{"compound": "OsSi", "space_group": "Pm-3m", "system": "Os on Si's site paired with one Si vacancy", "method": "r2SCAN", "remark": "not checked against measurements; uses lower magnetic states in which it wasn't relaxed", "volume of migration [Å3]": 1.9, "Vineyard attempt frequency [THz]": 12, "magnitude of the unstable-mode frequency at the saddle point [THz]": 3.3}
{"compound": "clean Ir(111) surface", "system": "S atom (in OS; bonded to O, and to 2 Ir of the surface) of reacted SOCl2 (split into OS (on Ir) and 2 × Cl (on Ir)), coverage 0.98 per nm²", "method": "r²SCAN on r²SCAN+rVV10 geometries", "remark": "other products may be lower", "initial-state Bader charge of S (no core hole) [e]": 0.68, "final-state Bader charge of S, including the core-hole charge [e]": 0.36, "extra electrons in the adsorbate's Bader volumes with the core hole relative to the ground state (overestimate of charge transfer)": 1.04}